Simulation summary

When BaSrHf2O6 (P4/mmm) (-1% uniaxial strain along [110]) is calculated with GGA-PBE (remark: doubtful: the cells may differ in a second way, such as a distortion that only some of them made, so their differences needn't come from the stated change), the hole effective mass (harmonic mean over directions) is 1.263 m_0, the total energy per atom referenced to zero strain is -1.716 meV per atom and the longitudinal stress in uniaxial tension (+) or compression (−) is -1.031 GPa.
When ordered W0.25Mo0.75S2 (Pmm2, no. 25) (+2% biaxial strain in the (010) plane) is calculated with GFN1-xTB (tight binding) (remark: doubtful: it relaxed to a cell whose proportions differ from the given one's by over 8%), the calculated bandgap is 0.71 eV.
When HgMgSeTe (R3m, no. 160) (+4.5% shear strain between [11-20] and [0001]) is calculated with CHGNet 0.3.0+D3(BJ) (machine-learned potential) (remark: doubtful: it relaxed to a cell whose proportions differ from the given one's by over 8%; without LO-TO splitting), the highest phonon wavenumber at q = 0 (without LO–TO splitting) is 238 cm⁻¹.
As measured, SiO2 (α-quartz (low quartz), P3121) at ambient pressure has a density of 2.65 g/cm³. We ran GGA-PBE on alpha-quartz SiO2 (P3221, no. 154) (at 5 GPa) and found that its D_calc is 2.788 g/cc, its average nearest-neighbor distance ⟨dNN⟩ is 1.620 Å and its shortest distance between silicon and a neighbouring atom is 1.620 Å.